Computed values

Calculations on interstitial B in WSi2 [I4/mmm] (most stable site, B next to 4 Si and 4 W) with DFT (r2SCAN) yield a nearest B–Si separation of 1.99 Å, a nearest B–W separation of 2.48 Å and a distance from B to the nearest ideal Si lattice site of 1.74 Å. With DFT (r2SCAN), we obtain for Bᵢ in NiSi (nickel monosilicide) [Pnma] (most stable site, B next to 4 Si and 6 Ni) a nearest B–Si separation of 2.09 Å, a nearest B–Ni separation of 2.10 Å and a distance from B to the nearest ideal Si lattice site of 1.92 Å.